the reaction Ru(CH2CHCHCH2)* + O* → Ru* + CH2CHCHCH2O* on Ru(0001) by harmonic transition-state theory on r2SCAN+rVV10//rev-vdW-DF2 (remark: the same calculation in rev-vdW-DF2 missed its lab check on barriers) -> base-10 logarithm of the per-site forward rate constant in s⁻¹ at 200 °C and unit coverages -12.1, base-10 logarithm of the per-site forward rate constant in s⁻¹ at 300 °C and unit coverages -7.6, base-10 logarithm of the per-site forward rate constant in s⁻¹ at 400 °C and unit coverages -4.4, log10(k$_{rev}$/s⁻¹) at 300 °C, per site at unit coverages 1.8
elementary step NCCN* → 2CN* on the Mo(321) surface by harmonic transition-state theory on rev-vdW-DF2 (remark: this method missed its lab check on barriers) -> log10(k$_1$/s⁻¹), forward step, T = 200 °C 13.0, log10(k$_1$/s⁻¹), forward step, T = 300 °C 13.1, log10(k$_1$/s⁻¹), forward step, T = 400 °C 13.1, log10(k$_{rev}$/s⁻¹) at 300 °C, per site at unit coverages 0.3